Computed values

| Compound | Symmetry | Case | Theory | Remark | Result |
|---|---|---|---|---|---|
| Co4P4SeS3 | R3 | - | optPBE-vdW | - | mean atomic volume 14 Å³/atom |
| Sc2CuAg | P4/mmm | - | WC | - | DOS near EF (about ±0.4 eV) 0.923 states/eV per atom |
| tetragonal Ba2SeF2 | I4/mmm, No. 139 | - | GGA-PBEsol | doubtful | hole effective mass (harmonic mean over directions) 1.034 m₀ |
| tetragonal yttrium disilicide | - | -3% uniaxial strain along [100] | MVS | - | DOS near EF (about ±0.2 eV) 0.339 states/eV per atom |